Compound	System	Functional	Calculated energy gap [eV]
Al₂Ga	(001)-oriented film, around 9 Å thick, {111} surface in the parent cubic setting, substitutional Sn on the outermost Al sites	GGA-PBE	0.00